Simulation summary

When rhombohedral Zr5ReOs4 (space group R-3m) is calculated with r2SCAN, Reuss's bound at 300 K, the bulk modulus in the Reuss approximation at T = 300 K from the r2SCAN meta-GGA is 211.9 GPa.